ThSi2-type YSi2 by PET-OMat-S (machine-learned potential) => bulk modulus 82 GPa
In2AuTi (space group P4/mmm, No. 123) by MACE-MPA-0 (machine-learned potential) => bulk modulus 89 GPa